First-principles data

Task: estimate the MGGAC result for LuH2S2Cl (P21/m) (remark: doubtful).
Answer: hole mass (harmonic mean over directions) 0.926 m_e

Task: estimate the DFT-r2SCAN result for InB4PSb3As (P1).
Answer: hole mass (harmonic mean over directions) 0.209 m_e, highest zone-centre vibration of the computed cell 640.5 cm⁻¹ and energy of mixing from InB4PSb4 and InB4PAs4 in the I-4 structure 18.73 meV/atom

Q: What does DFT-HSE06 give for BeSiBiSb (No. 9)?
A: The hole mass (harmonic mean over directions) is 0.191 m_e and the energy of mixing from BeSiSb2 and BeSiBi2 in the I-42d structure is 0.989 meV/atom.

Task: estimate the r2SCAN+D3(BJ) result for ThCu₂Br₆ (No. 162) (remark: doubtful).
Answer: hole mass (harmonic mean over directions) 1.969 m_e

Task: estimate the HSE06+D3(BJ) result for Hf2Sn2Se5S3 (Cm).
Answer: hole mass (harmonic mean over directions) 0.593 m_e and energy of mixing from HfSnS4 and HfSnSe4 in the P3m1 structure -3.039 meV/atom

Task: estimate the DFT-PBEsol result for CaTl₂GeS₄ (No. 121).
Answer: hole mass (harmonic mean over directions) 0.505 m_e

Q: What does DFT-PBEsol give for LuRb₃Br₆ (No. 148) (remark: doubtful)?
A: The hole mass (harmonic mean over directions) is 1.190 m_e.

Task: estimate the DFT-r2SCAN result for ordered Sc₂Se₀.₅S₂.₅ (No. 6).
Answer: hole mass (harmonic mean over directions) 0.515 m_e, highest zone-centre vibration of the computed cell 376.5 cm⁻¹ and energy of mixing from Sc2Se3 and Sc2S3 in the P21/m structure 0.174 meV/atom

Q: What does TPSS give for Al2In2GaN5 (R-3m)?
A: The hole mass (harmonic mean over directions) is 0.649 m_e.

Task: estimate the DFT (LDA) result for In5P4As (I-4m2).
Answer: hole mass (harmonic mean over directions) 0.066 m_e, shear modulus (Hill average) 32.71 GPa, Young's modulus (Hill average) 84.65 GPa, elastic constant C11 119.4 GPa and elastic constant C12 31.83 GPa

Task: estimate the TPSS result for Sr₂AsBr (No. 166).
Answer: hole mass (harmonic mean over directions) 0.613 m_e

Task: estimate the r2SCAN-L result for IrAuS₂ (No. 166).
Answer: hole mass (harmonic mean over directions) 0.640 m_e

Task: estimate the MS0 result for Zn₂Mg₂Se₃Te (No. 8).
Answer: hole mass (harmonic mean over directions) 0.406 m_e

Q: What does DFT-PBEsol give for BaZn3O4 (Cmmm) (remark: doubtful: the gap is so narrow that the bands may be inverted)?
A: The hole mass (harmonic mean over directions) is 0.812 m_e.

Q: What does GAM give for Na2AgTlBr6 (R3) (remark: doubtful)?
A: The hole mass (harmonic mean over directions) is 2.097 m_e.

Task: estimate the DFT-r2SCAN result for PtK₂Sb₂ (No. 63) (remark: doubtful).
Answer: hole mass (harmonic mean over directions) 1.339 m_e

Q: What does r2SCAN+D3(BJ) give for KNbSe3 (R-3) (remark: doubtful)?
A: The hole mass (harmonic mean over directions) is 0.527 m_e.

Task: estimate the DFT-PBEsol result for ZnMg₂BeS₄ (No. 111) (remark: doubtful).
Answer: hole mass (harmonic mean over directions) 0.611 m_e

Task: estimate the LAK result for GaLuO₃ (No. 74) (remark: doubtful).
Answer: hole mass (harmonic mean over directions) 1.343 m_e

Task: estimate the DFT-PBEsol result for SnBe₂SiAs₄ (No. 82).
Answer: hole mass (harmonic mean over directions) 0.184 m_e, shear modulus (Hill average) 48.89 GPa, Young's modulus (Hill average) 120.1 GPa, elastic constant C11 121.6 GPa and elastic constant C12 51.13 GPa

Task: estimate the DFT-r2SCAN result for MgAl2Se4 (I422).
Answer: hole mass (harmonic mean over directions) 0.753 m_e

Task: estimate the MS-B86bl result for Zr₂PbCaO₆ (No. 44).
Answer: hole mass (harmonic mean over directions) 1.884 m_e

Q: What does optB88-vdW give for ordered HfS₀.₂₅Se₁.₇₅ (No. 156)?
A: The hole mass (harmonic mean over directions) is 0.279 m_e.

Task: estimate the rMGGAC result for YBaSe₂F (No. 123).
Answer: hole mass (harmonic mean over directions) 0.515 m_e

Q: What does DFT-r2SCAN give for Li2AgPSe2S2 (Fmm2)?
A: The hole mass (harmonic mean over directions) is 0.989 m_e, the highest zone-centre vibration of the computed cell is 508.3 cm⁻¹ and the energy of mixing from Li2AgPS4 and Li2AgPSe4 in the I-42m structure is 4.797 meV/atom.

Q: What does DFT-PBEsol give for InBAl6N8 (P3m1)?
A: The hole mass (harmonic mean over directions) is 0.762 m_e, the shear modulus (Hill average) is 61.70 GPa, the Young's modulus (Hill average) is 167.6 GPa, the elastic constant C11 is 264.9 GPa and the elastic constant C12 is 196.2 GPa.

Task: estimate the DFT-r2SCAN result for Tl₂La₂SSe₃ (No. 156).
Answer: hole mass (harmonic mean over directions) 0.404 m_e

Task: estimate the DFT-PBEsol result for Ca2SnSe3 (P-3m1).
Answer: hole mass (harmonic mean over directions) 0.332 m_e, shear modulus (Hill average) 31.53 GPa, Young's modulus (Hill average) 78.88 GPa, elastic constant C11 89.91 GPa and elastic constant C12 27.12 GPa

Task: estimate the DFT-PBEsol result for CdZnSr₄As₄ (No. 8).
Answer: hole mass (harmonic mean over directions) 0.218 m_e, shear modulus (Hill average) 26.66 GPa, Young's modulus (Hill average) 66.76 GPa, Poisson's ratio (Hill average) 0.252 and longitudinal speed of sound in a polycrystal 3.986 km/s

Task: estimate the BEEF-vdW result for K2SnSeTe (P21/m).
Answer: hole mass (harmonic mean over directions) 0.536 m_e

Q: What does optB88-vdW give for Pb6STe5 (C2/m) (remark: doubtful)?
A: The hole mass (harmonic mean over directions) is 0.185 m_e.

Task: estimate the DFT-r2SCAN result for CdGe₂ZnO₄ (No. 6) (remark: doubtful).
Answer: hole mass (harmonic mean over directions) 1.275 m_e